In₂TeSe₄ (space group I4/m) by HSE06 => computed least direct gap 2.21 eV, computed band gap with spin-orbit coupling 2.04 eV
thallium copper tantalum sulfide TlCu₂TaS₄ (space group Ama2), (010) face by r2SCAN => surface energy 0.1 J/m2
bismuth indium tantalum oxide Bi₃InTa₄O₁₆ (space group P2), against: CdTe by G₀W₀@r2SCAN => computed band gap by G0W0 4.44 eV
pyrochlore Mn₂In₂O₇ by HSE06 => largest atomic moment 2.66 μB, magnetisation 0.61 T, lead of parallel spins over the best other order 16 meV per magnetic atom
BaBi2O4 (space group C2/m), Po on Bi's site by the study of a defect in HSE06 (with r2SCAN+rVV10's lattice and size correction) => defect's acceptor level by HSE06, above the valence-band top 2.85 eV, defect's deepest level by HSE06, from the nearer band edge 0.93 eV, dopant donor level below the conduction-band bottom, by HSE06 0.93 eV
V4GaC3 (space group P63/mmc), dilute P solute by r2SCAN => heat of solution of P on C's site 1.83 eV, heat of solution of P on C's site at saturation 2.87 eV, change of volume by one atom of P on C's site 10.1 Å³
trigonal Bi₂MnSe₄ by r2SCAN+rVV10 => electrons' distance to the next band at their edge 0.76 eV, holes' least distance to the next band, among the states near their edge 0.11 eV, hole mass in the lightest direction 0.48 mₑ, hole mass in the heaviest direction 0.65 mₑ, distance from the holes' edge to the other spin's 0.02 eV, holes' distance to the next band at their edge 1.13 eV
Ag₄Cu₄Al₈Te₁₅S (space group P1) by HSEsol => net moment 0.0 μB/atom
calcium indium oxide Ca₂In₂O₅ (space group Pnma) by HSE06 => computed band gap 2.7 eV
AsSe2 (space group C2) by r2SCAN+D4 => exfoliation energy 15.83 meV/Å²
Mg₂Ge₃O₈ (space group C2/m) by HSEsol => computed least direct gap 5.80 eV, computed band gap with spin-orbit coupling 5.49 eV, density 4.99 g/cm³, energy above competing phases 30 meV/atom
TiIr intermetallic (space group Cmmm), (131) face by r2SCAN => surface energy 2.3 J/m2
NaI₃O₈ (space group P-4) by r2SCAN => shear modulus 12 GPa, Young's modulus 29 GPa
SnTe3 (space group P21/m) by r2SCAN+rVV10 => bulk modulus 22 GPa
Cu₂InAlSe₃S (space group P1) by HSE06 => net moment 0.0 μB/atom
niobium iron phosphide Nb₄FeP (space group P4/mcc) by r2SCAN => net moment 0.2 μB/atom
BaSe3 (space group P-421m) by the study of doping limits (r2SCAN+rVV10, against HSE06's band edges) => n-type doping limit below the conduction-band bottom 0.25 eV, p-type doping limit above the valence-band top -0.40 eV
Ag3Sn4Se8 (space group C2/m), (110) surface by r2SCAN+rVV10 => surface energy 0.4 J/m2
V₃PdCu intermetallic (space group P4/nmm) by r2SCAN => largest atomic moment 1.29 μB, magnetisation 0.00 T, size of the spin polarisation at Fermi level 0.00 %, lead of parallel spins over the best other order -23 meV per magnetic atom
barium lanthanum silicide BaLaSi₂ (space group Cmcm) by r2SCAN => largest atomic moment 0.08 μB, magnetisation 0.00 T, size of the spin polarisation at Fermi level 0.00 %
rock-salt ScN (space group Fm-3m), no spin by r2SCAN => shear modulus 169 GPa, Young's modulus 401 GPa
InBF₄ (space group Pnma) by G0W0 with spin-orbit coupling => computed band gap 7.6 eV
perovskite CaHfO₃ by PBEsol => computed least direct gap 4.43 eV
Ba₃In₂O₅Cl₂ (space group I4/mmm) by r2SCAN+rVV10 => electrons' distance to the next band at their edge 1.16 eV, holes' least distance to the next band, among the states near their edge 0.00 eV, hole mass in the lightest direction 0.56 mₑ, distance from the holes' edge to the other spin's 0.00 eV, holes' distance to the next band at their edge 0.00 eV
tantalum vanadium boride Ta₂VB₄ (space group Immm), (110) face by PBEsol => surface energy 3.3 J/m2
PdAg₆ intermetallic (space group R-3m), (11-20) face by PBEsol => surface energy 1.1 J/m2
calcium silver zinc selenide Ca₇Ag₁₆ZnSe₁₆ (space group Cm), no spin by r2SCANh => volume 23 Å³/atom
Ca₈CrGe₇O₂₄ (space group P-1) by r2SCANh (remark: the magnetic order is undecided) => largest atomic moment 1.68 μB, magnetisation 0.06 T, lead of parallel spins over the best other order 0.0 meV per magnetic atom
tantalum niobium carbide Ta₂NbC₃ (space group P-3m1) by r2SCAN => density 12.17 g/cm³, energy above competing phases 12 meV/atom, cohesive energy 8.21 eV/atom, states at Fermi level 0.32 per eV per atom
LiIr4Al3 (space group Im-3m) by r2SCAN => spin polarisation of the current, negative for the minority spin 0.00 %, lowest plasma frequency of any direction 6.73 eV, highest plasma frequency of any direction 6.73 eV, resistivity times mean free path 10.7 10⁻¹⁶ Ω m², resistivity times mean free path, along the best axis 10.7 10⁻¹⁶ Ω m², resistivity times mean free path, along the worst axis 10.7 10⁻¹⁶ Ω m²
AuTl2Sn3 (space group Cm) by r2SCAN => elongation of the equilibrium shape 1.01, flatness of the equilibrium shape 1.289, share of the equilibrium shape on its main form of face 18 %, mean surface energy of the equilibrium shape 0.35 J/m², formation energy of a 5 nm particle 0.075 eV per atom, sphericity of the equilibrium shape 0.94
HoAl₃ intermetallic (space group Pm-3m) by RPBE (remark: +1.25 eV on another face) => adsorption energy of H less that of OH by RPBE 0.96 eV